When CH3CH(CH3)CH3 on the Ru/Si-terminated CsCl-type RuSi(110) surface is calculated with detailed balance with unit sticking on optB88-vdW//rev-vdW-DF2 (remark: the same calculation in rev-vdW-DF2 missed its lab check on binding energies), the log10 k_des (s⁻¹) at 200 °C is 9.8, the log10 k_des (s⁻¹) at 300 °C is 10.7 and the log10 k_des (s⁻¹) at 400 °C is 11.4. When CaPd2As2 (I4/mmm) (r2SCAN structure) is calculated with DFT (r2SCAN), the Sharvin conductance per unit area through the (001) plane is 0.625 ×10¹⁵ S/m², the Sharvin conductance per unit area through the (100) plane is 0.461 ×10¹⁵ S/m², the Sharvin conductance per unit area through the (110) plane is 0.468 ×10¹⁵ S/m², the Sharvin conductance per unit area through the (101) plane is 0.489 ×10¹⁵ S/m² and the Sharvin conductance per unit area through the (111) plane is 0.477 ×10¹⁵ S/m². When a surface Hf atom (bonded to 5 O; 0.9 Å below the surface's top heavy atom; one of 4 alike) of clean m-HfO2(001) is calculated with r2SCAN+rVV10 (remark: the surface is metastable, as it has a lower form), the distance from Hf to its nearest bonded O neighbour is 1.95 Å and the max. Hf-O bond distance is 2.26 Å. We ran scalar-relativistic r2SCAN on the F–Cu pair (neutral atoms, isolated) (lowest-lying state found, classical elastic scattering, repulsive part of the interaction, F initially at rest, vs. Cu lab kinetic energy) (remark: not checked against measurements) and found that its nuclear stopping cross section at 434 eV is 353 eV Å², its nuclear stopping cross section at 1303 eV is 611 eV Å², its nuclear stopping cross section at 4345 eV is 992 eV Å² and its nuclear stopping cross section at 13034 eV is 1370 eV Å². We ran r2SCAN+rVV10 in VASP on EtI adsorbed on TiN(111), with a full layer of NH in the places of the next N (non-dissociative adsorption, θ = 1.08 nm⁻²) (remark: not checked against measurements; an idealized termination) and found that its adsorption energy, defined as E(adsorbate/surface) − E(surface) − E(free adsorbate) is -0.44 eV. When a-HfO2/a-InGaZnO4 interface with a nearby oxygen vacancy (5.2 Å from interface 2 in a-InGaZnO4, coordinated by 1 Ga and 2 In, E_F at the a-InGaZnO4 VBM, chemical potential referenced to O2 molecules) is calculated with hybrid DFT (HSE06) (remark: one site in one model; not checked against measurements), the ΔH_f (q = 0) is 3.36 eV. We ran r2SCAN+rVV10 on wurtzite ZnO with Ge on 4.17% of the cation sites and compensating vacancies on 4.17% of the cation sites (stress-free, one quasi-random Zn44Ge2O48 cell, single domain) (remark: not checked against measurements) and found that its e33 is 1.32 C/m², its e31 is -0.67 C/m², its e15 is -0.50 C/m² and its e31,eff of a substrate-clamped thin film is -1.34 C/m². We ran DD-r2SCAN on an oxygen-site vacancy in quartz (silica) (#154) (total magnetic moment 0 μB for q = +2 and 1 μB for q = +1) (remark: one charge is never the lowest (negative U)) and found that its configuration-coordinate difference ΔQ between the q = +2 and q = +1 equilibrium geometries is 4.37 amu^½ Å and its maximum atomic displacement between charge states +2 and +1 is 0.64 Å. When Be-substituted polar orthorhombic HfO2 with Be on 9.38% of cation sites and 4.69% of the O sites vacant to compensate it (fully relaxed, one Hf29Be3O61 SQS, lowest unconstrained polarization switching pathway found for 32 f.u.) is calculated with HSE06 on r2SCAN+rVV10 geometries (remark: the polar phase is strongly distorted; a more distorted form of the stress-free polar phase is lower), the calculated band gap E_g (at the transition state) is 5.18 eV. We ran ωB97X-D3(BJ) on gaseous c-C2H4O⁺ (doublet, cation of: ethylene oxide) and found that its E_ZPE is 1.494 eV, its lowest harmonic vibrational frequency is 564 cm^-1 and its highest ν_harm is 3202 cm^-1. We ran DFT (PBEsol) on a 5-atom Ru cluster on bare AlN(10-10) (lowest form found, unreacted with the surface) (remark: the same calculation in r2SCAN+rVV10 missed its lab check; a larger cell may hold a lower, longer shape) and found that its energy released per atom when isolated adatoms aggregate into the cluster (positive if exothermic) is 1.54 eV, its energy required to detach a single atom from the cluster onto the bare surface as an isolated adatom is 2.42 eV, its E_f/atom, referenced to the bulk metal is 2.23 eV, its average energy per atom needed to remove all atoms of the cluster from the surface to vacuum as free atoms is 5.53 eV and its fragmentation energy, N → 3 + 2 atoms, both fragments adsorbed is 3.25 eV. When Mg-doped Σ5 (310)[001] symmetric tilt grain boundary of bcc Mo (most compressed Mo substitutional site, solute coverage 1/0.78 nm⁻²) is calculated with DFT (r2SCAN) (remark: this method missed its lab check), the impurity segregation energy with respect to the substitutional position in bulk Mo (negative = attractive) is 0.12 eV. We ran DFT (r2SCAN) on an interstitial O2 molecule in amorphous In-Zn oxide (In:Zn = 1:1) (at a site beside a void where it rests at charge 0 as a triplet O2 molecule, with O bonded to In at 2.39 Å, and O bonded to In at 2.64 Å) (remark: a learned potential made the glass; not checked against measurements, and a related check on crystals missed; one site in one model) and found that its defect correlation energy U_eff is 0.29 eV. We ran RPBE//r2SCAN+rVV10 on the etch step (*N)2(*NH)SiH + HF(g) + H2O(g) → (*N)2SiHF···*NH2 + H2O(g) (HF adding across the Si-N back bond (to *NH), with H2O as the proton's relay) on β-Si3N4(0001) with surface group densities of 6.0 nm⁻² for NH2 and 6.0 nm⁻² for NH (1.50 nm² slab model) (remark: r2SCAN+rVV10 missed its lab check on barriers) and found that its E_act (adsorbed reactants → TS) is 1.02 eV, its E_TS (relative to separated reactants) is 0.57 eV, its energy barrier for the back reaction from the adsorbed product complex is 0.39 eV and its ΔE_overall (maximum of later-state minus earlier-state energy, incl. desorption) is 1.02 eV. We ran optB88-vdW//rev-vdW-DF2 on the reaction SiCl4* → SiCl3* + Cl* on Si-terminated tetragonal MoSi2(112) precovered with 12.1 O per nm² (1.24 nm² cell) (remark: the same calculation in rev-vdW-DF2 missed its lab check on clean surfaces' barriers; the surface itself rearranges; the layer rearranges into a lower form than its reference; the layer has a lower arrangement that the search missed; may include a further rebuilding of the surface) and found that its transition-state energy relative to the separately adsorbed products is 1.87 eV. We ran r2SCAN-D4//ωB97X-D3(BJ) on the gas-phase dissociative ionization e⁻ + Ta(allyl)Cl4 → Ta(allyl)Cl3 + Cl⁺ + 2 e⁻ (remark: not checked against measurements) and found that its 0 K thermochemical limit for the reaction is 16.41 eV. We ran rev-vdW-DF2 on r2SCAN+rVV10 geometries on single Co atom on freestanding monolayer 1H-MoSe2 with one Mo and three adjacent Se atoms removed from the upper face (remark: the same calculation in r2SCAN+rVV10 missed its lab check) and found that its adsorption energy at the most stable site, relative to the isolated atom (positive = bound) is 5.34 eV and its energy relative to an adatom on the pristine sheet at its deepest site is -3.01 eV. When the shifted (110) antiphase boundary in cubic GaP (gallium phosphide) (#216) (after a lateral shift from the ideal structure) is calculated with DFT (r2SCAN), the expansion normal to the fault plane is 0.335 Å. When Cl substituting for Mo at the coincidence interface of tetragonal MoSi2(110) with N-terminated wurtzite AlN(000-1) (area per solute 0.71 nm², supercell with 4:9 surface cells, rotation angle 0.1°, in-plane strains in AlN of -2.8% and -3.1%) is calculated with RPBE (remark: the same calculation in r2SCAN missed its lab check; an idealized interface, with no sites tried inside the AlN; the conductor would break within itself first; the fracture surfaces are metastable; includes a transfer of charge that parted faces wouldn't have), the Rice-Wang ΔW_sep per solute, solute retained on the cleaved AlN surface (< 0 embrittling) is -3.27 eV. When gaseous SiF3(NMe2) (name: (dimethylamino)trifluorosilane) is calculated with ωB97M-V//ωB97X-D3(BJ), the cation energy change on optimisation from the neutral molecule's geometry is -0.54 eV. We ran DFT (r2SCAN) on interstitial H in cubic BAs (F-43m) (neutral, 1 unpaired electron) (remark: rough, as an atom is too loosely held to be harmonic) and found that its bond-stretching force constant k between H and its nearest B neighbor is 13.2 eV/Å², its bond-stretching force constant k between H and its nearest As neighbor is 2.0 eV/Å² and its k_stretch(H–As) for the 2nd–4th closest As atoms to H is 1.4 eV/Å². We ran CCSD(T)//ωB97X-D3(BJ) on the gas-phase dissociative electron attachment e⁻ + GeHMeCl2 → GeMeCl2 + H⁻ (remark: not checked against measurements) and found that its 0 K thermochemical limit for the reaction is 2.76 eV. When SiH3 on CoSi(100) with mixed Co/Si termination (lateral cell area: 1.17 nm²) is calculated with RPBE//rev-vdW-DF2 (remark: not checked against measurements), the E_f per adsorbate at 6.8 nm⁻² (average, referenced to SiH4(g) and H2(g)) is -0.23 eV and the E_f per adsorbate at 8.5 nm⁻² (average, referenced to SiH4(g) and H2(g)) is 0.16 eV. When a Ga atom (neighbours O at 1.84, 1.85, 1.86 and 1.95 Å; nearest metal Ga at 2.94 Å; 2.07 Å from the defect) at an O vacancy (charge +1; the missing O was bonded to 4 Ga; nearest metals Ga at 1.7 Å, Ga at 2.1 Å, Ga at 2.2 Å, Ga at 2.3 Å and Ga at 3.3 Å) in glassy Ga2O3 is calculated with HSE06 on r2SCAN geometries (remark: a learned potential made the glass; this form is never the stable one in HSE06), the local s spin magnetization inside the PAW sphere is 0.007 electrons, the p-orbital spin population in the atom's PAW sphere is 0.011 electrons and the d-projected spin population within the atomic PAW sphere is 0.009 electrons.